DFT results

DFT-r2SCAN run on K₂LiTi₄Si₈O₂₄ (space group P1̄) finished: formation energy = -2.99 eV/atom
r2SCAN+rVV10 run on K₂HgGeSe₄ (space group I4̄2m) finished: formation energy = -0.84 eV/atom
DFT-r2SCAN run on Sc₄Ir₃Sn (space group P4/mmm) finished: formation energy = -0.92 eV/atom
r2SCAN+rVV10 run on ordered Sb₂Te₀.₅Se₂.₅ (space group P2₁/c) finished: formation energy = -0.23 eV/atom
DFT-r2SCAN run on CaMgSiS₄ (space group Pnma) finished: formation energy = -1.55 eV/atom
DFT-r2SCAN run on Hf₃SnO₂(AsO₄)₄ (space group Cm) finished: formation energy = -2.25 eV/atom
r2SCAN+U run on MgAs2O4 (space group P42/mbc) finished: formation energy = -1.91 eV/atom
r2SCAN+rVV10 run on KY₂CuSe₄ (space group Cmcm) finished: formation energy = -1.77 eV/atom
r2SCAN+rVV10 run on Pt3Rh4Se13 (space group P3) finished: formation energy = -0.43 eV/atom
r2SCAN+rVV10 run on Rb₂Co₃Ni₆In₆Sn₅ (space group R3m) finished: formation energy = -0.16 eV/atom
DFT-r2SCAN run on MnN (space group P63/mmc) finished: formation energy = -0.53 eV/atom
r2SCAN+rVV10 run on MoSeS (space group P3̄m1) finished: formation energy = -0.86 eV/atom